wurtzite MgSe | r2SCAN+rVV10 | isochoric specific heat at 298 K 0.443 J/(g K)
Hg2TeBr3 (space group P2_1/c, #14) | r2SCAN+rVV10 (remark: without LO-TO splitting) | top optical phonon 194 cm-1
copper gallium sulfide (CuGa5S8) (space group P-42m, #111) | DFT-r2SCAN | nearest neighbours (Ga–S) 2.25 Å | nearest neighbours (Cu–S) 2.29 Å
Mg3NiO4 (space group Pm-3m), at 300 K | r2SCAN+U | frequency below which heat is carried (50%) 88 cm-1 | frequency below which heat is carried (90%) 334 cm-1
Ca2Ba2P2S (space group I4/mmm, #139) | r2SCAN+SOC (remark: The undoped crystal's own electrons and holes change the coefficient by 10 μV/K or more up to 10¹⁹ per cm³ at 900 K, and the second set's often at heavier doping and lower temperature too. Those values hang on the gap, and on giving electrons and holes the same relaxation time. r2SCAN usually makes a gap too narrow. HSE06 gives these bands a gap of 1.13 eV) | undoped conductivity over relaxation time (a, 600 K) 0.0040 ×10¹⁸ per Ω m s | undoped conductivity over relaxation time (a, 900 K) 0.092 ×10¹⁸ per Ω m s | undoped conductivity over relaxation time (c, 600 K) 0.0023 ×10¹⁸ per Ω m s | undoped conductivity over relaxation time (c, 900 K) 0.038 ×10¹⁸ per Ω m s
strontium cobalt manganese oxide (Sr4CoMn2O9) (space group P1, #1) | r2SCAN+U | vibrational free energy (50 K) 58 meV/atom | vibrational free energy (100 K) 57 meV/atom | vibrational free energy (200 K) 46 meV/atom | vibrational free energy (298 K) 27 meV/atom | vibrational free energy (600 K) -69 meV/atom | vibrational free energy (1000 K) -252 meV/atom
magnesium aluminum telluride (MgAl2Te4) (space group I-4, #82), CB electrons | HSE06+SOC | highest power factor over relaxation time (with a coefficient of at least 100 microvolt per K, 300 K) 12 ×10¹⁰ W/(m K² s)
Cu2ZnSnSeS3 (space group P1) | DFT-r2SCAN | energy above hull 13 meV/atom | cohesive energy 3.53 eV/atom | density 4.90 g/cm³ | formation energy with spin-orbit coupling -0.544 eV/atom